| Crystal | Symmetry | Case | Method | Remark | Result |
|---|---|---|---|---|---|
| Ir | Fm-3m | free-standing 0.68 nm thick (110) film, 5 atomic layers, with 9.5 N atoms/nm² adsorbed in an ordered layer on the top face, 300 K, current along [1-10] | PBEsol on rescaled r2SCAN geometries | not checked against measurements | ballistic conductance per unit width at E − E_F = -0.2 eV 10.9 G₀/nm; ballistic conductance per unit width at E − E_F = -0.1 eV 11.6 G₀/nm; ballistic conductance per unit width at E − E_F = +0.1 eV 12.3 G₀/nm; ballistic conductance per unit width at E − E_F = +0.2 eV 13.0 G₀/nm |
| Cu | Fm-3m | freestanding 3.93 nm (100) film, 22 ML, T = 300 K, I ∥ [001] | PBEsol on rescaled r2SCAN geometries | not checked against measurements | ballistic conductance per unit width 55.5 G₀/nm; ballistic conductance normalised to cross-sectional area 1.10 ×10¹⁵ S/m²; ratio of ballistic conductance per cross-sectional area to that of the bulk 0.981; bulk-normalized conductivity (CRTA, same τ as bulk) 0.958 |
| RuAl | Pm-3m | free-standing 1.48 nm thick (110) film, 7 atomic layers, 300 K, current along [001] | PBEsol + non-self-consistent spin-orbit coupling on rescaled r2SCAN geometries | not checked against measurements; functionals differ widely on its moments | ballistic conductance per unit width at E − E_F = -0.2 eV 22.6 G₀/nm; ballistic conductance per unit width at E − E_F = -0.1 eV 21.9 G₀/nm; ballistic conductance per unit width at E − E_F = +0.1 eV 20.6 G₀/nm; ballistic conductance per unit width at E − E_F = +0.2 eV 19.2 G₀/nm |